Computed values

Within HSE06, intrinsic part, bands filled at 300 K, AgBi4Te2 (space group P3m1, #156) is found to have a spin Hall conductivity (HSE06) of 777 ħ/e S/cm and an unconventional spin Hall conductivity (HSE06, spin polarisation along the spin flow) of 177 ħ/e S/cm. Within HSE06, intrinsic part, bands filled at 300 K, PtTe2 (space group R-3m) is found to have a spin Hall conductivity (HSE06) of 41 ħ/e S/cm and an unconventional spin Hall conductivity (HSE06, spin polarisation along the spin flow) of 23 ħ/e S/cm. ZrTl3 (space group I4/mmm, #139) was studied in HSE06, intrinsic part, bands filled at 300 K, where its spin Hall conductivity (HSE06) equals -295 ħ/e S/cm and its unconventional spin Hall conductivity (HSE06, spin polarisation along the spin flow) equals 80 ħ/e S/cm. Within HSE06, intrinsic part, bands filled at 300 K, Bi2Mo3Te3 (space group C2/m) is found to have a spin Hall conductivity (HSE06) of 107 ħ/e S/cm and an unconventional spin Hall conductivity (HSE06, spin polarisation along the spin flow) of 139 ħ/e S/cm. Hf4NH5 (space group R3m) was studied in HSE06, intrinsic part, bands filled at 300 K, where its spin Hall conductivity (HSE06) equals -895 ħ/e S/cm and its unconventional spin Hall conductivity (HSE06, spin polarisation along the spin flow) equals 91 ħ/e S/cm. Within HSE06, intrinsic part, bands filled at 300 K, In4Sb3As (space group P-43m) is found to have a spin Hall conductivity (HSE06) of 1 ħ/e S/cm and an unconventional spin Hall conductivity (HSE06, spin polarisation along the spin flow) of 0 ħ/e S/cm.